First-principles data

Formula	Symmetry	Case	Theory	Remark	Result
a-Nb$_2$O$_5$	-	one H2O molecule, diffusion bottleneck in a single cell, its center 1.68 Å from the closest atom of the guest-free glass, closest contact d(H–O) = 1.69 Å	r2SCAN+rVV10	not checked against measurements; a learned potential made the glass; bonds of the glass change; for the intact gas, which may also react with the glass; what the saddle joins is unconfirmed; the barrier is only a lower bound for its path; one of the path's saddles is unconfirmed, so the barrier may be too low; a lower path may be missing	barrier to permeation (highest point of the easiest path through the glass, relative to the free gas) 0.64 eV; zero-point correction to the barrier to permeation 0.11 eV
amorphous In-Ga-O with In:Ga = 1:5	-	Ga atom (bonded to 4 O at 1.82 to 1.84 Å), pristine structure from quench run 6	DFT-r2SCAN	such values missed their lab check; a learned potential made the glass	quadrupole coupling C_Q of ⁷¹Ga -10.5 MHz; field-gradient asymmetry η 0.78
ordered Hf$_{0.5}$Zr$_{0.5}$O$_2$	No. 7	Y substituting for Hf next to Y substituting for Zr, polar orthorhombic phase, Hf and Zr in alternate (001) planes, charge -1, spin 1/2, about C1 symmetry, nucleus: Y with 8 O at 2.15 to 2.98 Å, part of the defect, 2.38 Å from the atom with the most spin	DFT-HSE06	this charge is never the stable one; the isotropic part lacks core polarization	principal ⁸⁹Y hyperfine value (smallest in size) -0.11 MHz; principal ⁸⁹Y hyperfine value (middle in size) 1.62 MHz; principal ⁸⁹Y hyperfine value (largest in size) 1.72 MHz
TiC	Fm-3m	O trapped at a vacancy of Ti	PBEsol on rescaled r2SCAN geometries	not checked against measurements; the lone vacancy reconstructs, with host C displaced off the lattice sites	log10 of the vacancies per host atom needed to trap half of the O (100 °C) -47.5; log10 of the vacancies per host atom needed to trap half of the O (400 °C) -26.2; log10 of the vacancies per host atom needed to trap half of the O (800 °C) -16.3
gas-phase ligand exchange between MoO$_2$I$_2$ and SiCl$_4$ to form MoO$_2$ClI and SiCl$_3$I	-	-	ωB97X-D3(BJ)	-	activation entropy at 298 K and 1 bar (from separated reactants, singlet path) -174.5 J/(mol K); zero-point contribution to the activation enthalpy (from separated reactants, singlet path) 1.2 kJ/mol
elementary step SiCl$_2$F$_2$* → SiClF$_2$* + Cl* on the Si-terminated ZrSi$_2$(021) surface, axes c < a < b	-	-	harmonic transition-state theory on rev-vdW-DF2	this method missed its lab check on barriers; DFT didn't follow the whole path	log10 of the forward rate constant in s⁻¹ (200 °C) 8.9; log10 of the forward rate constant in s⁻¹ (300 °C) 9.4; log10 of the forward rate constant in s⁻¹ (400 °C) 9.8; log10 of the backward rate constant in s⁻¹ (300 °C, per site at unit coverages) -3.5; log10 of the reaction probability per collision from the gas (300 °C) -4.4
the reaction Ni(EtCp)2* → Ni(cyclo[C(CHCH3)CHCHCHCH])(EtCp)* + H* on Al/Ni-terminated NiAl(110) precovered with 7.3 CH3 per nm²	-	1.64 nm² cell	harmonic transition-state theory on RPBE//rev-vdW-DF2	may be too fast, as any rise to the separated fragments isn't counted	log10 of the reaction probability per collision from the gas (300 °C, if the layer doesn't block it) -26.7
breaking of the Si-O bond in a cluster model of SiO$_2$, Si(OH)F$_2$-OSiH$_3$, on reaction with HF in the aqueous phase	-	plus 4 explicit H2O, etchant conc. 1 M, proceeding associatively	LC-ωPBE-D3(BJ)/SMD//B3LYP-D4	this method missed its lab check	Gibbs energy barrier at 25 °C (largest rise from the reactants or any minimum reached first) 42.7 kJ/mol; log10 of the Eyring rate per bond in s⁻¹ (25 °C, 1 mol/L of etchant) 5.3
wurtzite GaN	No. 186	Mg substituting for Ga next to a F interstitial defect, charge -1, spin 1/2, about Cs symmetry, nucleus: Mg with 1 F at 1.85 Å and 3 N at 2.00 to 2.04 Å, part of the defect, 2.88 Å from the atom with the most spin	DD-PBE0 on HSE06 geometries	the isotropic part lacks core polarization	isotropic ²⁵Mg hyperfine coupling a 1.26 MHz; axial ²⁵Mg hyperfine coupling b (A∥ = a + 2b) -0.21 MHz
Mo replacing Ni at the Σ5 (310) symmetric tilt boundary about [001] in fluorite-structured NiSi$_2$	-	one segregated atom for every 0.92 nm² of boundary	DFT-r2SCAN	not checked against measurements; may depend strongly on the coverage; the fracture surfaces are metastable; the cut leaves faces that lie above the crystal's plain ones	Rice-Wang change in the work of separation per solute atom (negative if embrittling) (solute at its most stable site on either fracture surface) -0.02 eV; change in the work of separation per area (solute at its most stable site on either fracture surface) 0.00 J/m²; free-surface segregation energy from a substitutional site in bulk NiSi2 (negative if bound) (solute at its most stable site on either fracture surface) -0.98 eV
bare W(110) surface	-	O atom (in ClOW; bonded to W, and to W of the surface) of reacted WOCl4 (split into ClOW (on W) and 3 × Cl (on W)), θ = 0.88 nm⁻²	RPBE ΔSCF on r2SCAN+rVV10 geometries	its lab check passed, but had no case like this; other products may be lower	core-level O 1s binding energy (from the Fermi level, calibrated to one measured line) 530.10 eV
polar orthorhombic HfO$_2$ (space group 29) with cation-site Sr at 6.25% and compensating O vacancies on 3.12% of the O sublattice	-	uniform cation-plane-crossing switching path through Pbcm (oxygen crosses), (111) film, ε$_{biax}$ = +2%, one quasirandom Hf$_{30}$Sr$_2$O$_{62}$ cell	DFT (LDA)	the same calculation in r2SCAN+rVV10 missed its lab check; the polar phase is strongly distorted; real films switch at far lower fields	intrinsic coercive field from the path's steepest slope (forward) 19.3 MV/cm; intrinsic coercive field from the path's steepest slope (backward) 19.3 MV/cm